Mn2AlZn (P4/mmm) by r²SCAN+SOC => magnetic moment per atom 1.5 μ_B/atom
Co9AuSn2 (P-3m1) by r²SCAN => magnetic moment per atom 1.2 μ_B/atom